## diamond cubic silicon, Ag$_\text{Si}$ defect, net spin moment: 1 μB for charge 0, 2 μB for charge -1
DD-r2SCAN results
remark: the spin is unsure
mass-weighted displacement ΔQ between the charge states (0/-1): 1.67 amu^½ Å
largest displacement of an atom between the charge states (0/-1): 0.10 Å

## alpha-Al2O3 (space group R-3c), Pd on Al's site, net spin 2 μB at charge -1 and 1 μB at charge -2
DD-r2SCAN results
mass-weighted displacement ΔQ between the charge states (-1/-2): 2.79 amu^½ Å
largest displacement of an atom between the charge states (-1/-2): 0.23 Å

## beta-silicon nitride (space group P6$_3$/m, no. 176), O$_\text{N}$ defect, N site with 3 Si ligands, mean bond length 1.74 Å, net spin moment 1 μB when the charge is -2 and 0 μB when it is -3, metastable geometry at charge -2
HSE06 hybrid DFT results
remark: it has rearranged away from the named sites; one charge is never the lowest (negative U)
mass-weighted displacement ΔQ between the charge states (-2/-3): 1.41 amu^½ Å
largest displacement of an atom between the charge states (-2/-3): 0.18 Å

## 4H-silicon carbide, N$_\text{i}$ defect, net spin moment: 1 μB for charge +2, 0 μB for charge +1
DD-r2SCAN results
mass-weighted displacement ΔQ between the charge states (+2/+1): 0.89 amu^½ Å
largest displacement of an atom between the charge states (+2/+1): 0.08 Å

## low quartz (silica), Pt$_\text{Si}$ defect, total magnetization (μB): 1 for q = -1, 0 for q = -2, metastable minimum for q = -2
DD-r2SCAN results
mass-weighted displacement ΔQ between the charge states (-1/-2): 2.87 amu^½ Å
largest displacement of an atom between the charge states (-1/-2): 0.26 Å

## wurtzite GaN (space group P63mc), Rh on Ga's site, net spin 1 μB at charge +1 and 2 μB at charge 0
HSE06 hybrid DFT results
mass-weighted displacement ΔQ between the charge states (+1/0): 1.44 amu^½ Å
largest displacement of an atom between the charge states (+1/0): 0.15 Å

## monoclinic hafnium oxide, Sr$_\text{Hf}$ defect, total magnetization (μB): 0 for q = 0, 1 for q = -1, metastable minimum for q = -1
HISS results
remark: one charge is never the lowest (negative U)
mass-weighted displacement ΔQ between the charge states (0/-1): 6.43 amu^½ Å
largest displacement of an atom between the charge states (0/-1): 1.10 Å

## IGZO (InGaZnO$_4$) (space group P2/m, no. 10), (V$_\text{Zn}$–H$_\text{i}$) defect complex, cation-ordered structure, total magnetic moment 1 μB for q = +2 and 0 μB for q = +1
HISS results
mass-weighted displacement ΔQ between the charge states (+2/+1): 3.30 amu^½ Å
largest displacement of an atom between the charge states (+2/+1): 0.23 Å

## zinc-blende Si$_{0.5}$Ge$_{0.5}$ (space group F$\bar{4}$3m, no. 216), Co$_\text{Si}$ defect, alloy with ordered site occupancy, spin-only moment 1 μ_B at charge state 0, 2 μ_B at charge state -1
r2SCAN meta-GGA results
remark: may be a broken-symmetry spin state
mass-weighted displacement ΔQ between the charge states (0/-1): 1.72 amu^½ Å
largest displacement of an atom between the charge states (0/-1): 0.07 Å

## bixbyite indium oxide, Cr$_\text{In}$ defect, In site with 6 O ligands, mean bond length 2.19 Å, net spin moment 2 μB when the charge is +1 and 3 μB when it is 0, metastable geometry at charge 0
HISS results
mass-weighted displacement ΔQ between the charge states (+1/0): 1.98 amu^½ Å
largest displacement of an atom between the charge states (+1/0): 0.20 Å

## monoclinic zirconia, Ge$_\text{Zr}$ defect, net spin moment: 0 μB for charge 0, 1 μB for charge -1
r2SCAN meta-GGA results
remark: one charge is never the lowest (negative U)
mass-weighted displacement ΔQ between the charge states (0/-1): 4.38 amu^½ Å
largest displacement of an atom between the charge states (0/-1): 0.46 Å

## β-gallium oxide (space group C2/m, no. 12), V$_\text{Ga}$ defect, Ga sublattice position coordinated by 4 O atoms, mean separation 1.84 Å, total spin magnetization 2 μB (charge state +1), 1 μB (charge state 0)
HISS results
remark: the same atoms are lower as another defect; one charge is never the lowest (negative U)
mass-weighted displacement ΔQ between the charge states (+1/0): 3.40 amu^½ Å
largest displacement of an atom between the charge states (+1/0): 0.32 Å

## wurtzite AlN (space group P63mc), Zn on Al's site, net spin 2 μB at charge +1 and 1 μB at charge 0
HISS results
mass-weighted displacement ΔQ between the charge states (+1/0): 1.74 amu^½ Å
largest displacement of an atom between the charge states (+1/0): 0.18 Å

## zinc-blende gallium arsenide (space group F$\bar{4}$3m, no. 216), V$_\text{Ga}$ defect, net spin moment: 3 μB for charge 0, 2 μB for charge -1
r2SCAN meta-GGA results
remark: the spin is unsure
mass-weighted displacement ΔQ between the charge states (0/-1): 3.31 amu^½ Å
largest displacement of an atom between the charge states (0/-1): 0.25 Å